At the DFT-PBE level, La substituting for Mg (site 2 of 2) in Mg2CdZnO4 [Cm] (1 in 8) shows an a-axis lattice constant of 12.37 Å, a lattice constant b of 3.436 Å, a c-axis length of 5.977 Å, an average of the 4 shortest interatomic distances from the doping site of 2.287 Å and a ΔV_atom/V_atom of 4.335 %.
At the DFT (r2SCAN) level, a (110)-oriented rock salt indium nitride surface (16.5 Å slab) shows an electron work function of 4.55 eV.
According to DFT-PBEsol, a (10-10)-oriented ordered W0.5Mo0.5N surface [P-3m1, trigonal] (4.9 Å slab) has an electron work function of 4.75 eV.
At the DFT (r2SCAN) level, a (100)-oriented Hf4PdCd surface [C2/m, monoclinic] (5.9 Å slab) shows an electron work function of 3.84 eV.
At the DFT-PBE level, a neutral H interstitial in spinel CdIn2O4 [Fd-3m] (28-atom cell, from the pure elements) shows a defect formation enthalpy ΔHf of 0.51 eV.
According to PET-OMat-S (machine-learned potential), a (100)-oriented In3P2Sb surface [I-4m2, tetragonal] (6.5 Å slab) has a surface energy σ of 0.48 J/m2.
At the hybrid DFT (HSE06) level, the (11-20) surface of CdZnTe2 [P3m1] (9.0 Å film) shows a calculated bandgap energy of 2.52 eV.
At the DFT-PBEsol level, a (11-20)-oriented Ga2AlP2As surface [P3m1, trigonal] (7.8 Å slab) shows a surface energy σ of 0.83 J/m2.
According to DFT-PBEsol, Te5Se3 [Pm-3m, cubic] has a B0 of 66 GPa.
At the DFT-PBE level, FePt2Ni [C2/m, monoclinic] shows a volume of 13.7 A^3/atom.
At the PBE+D3(BJ) level, a nanosheet of ordered Hf0.5Zr0.5SeTe [C2/m, monoclinic] (2-layer stack) shows a cleaving energy of 0.50 J/m2.
According to PET-MAD-S 1.6 (machine-learned potential), the (100) surface of NbW2Si6 [C2/m] (8.0 Å film) has a surface energy σ of 2.08 J/m2.